DFT results

formula  space group  theory  remark  energy of mixing from Y2Sc3In3N8 and Y2Sc3Al3N8 in the Pmm2 structure [meV/atom]
ordered YSc₁.₅AlIn₀.₅N₄  Pmm2  GGA-PBEsol  doubtful: it includes the strain energy of another functional's geometry  12.57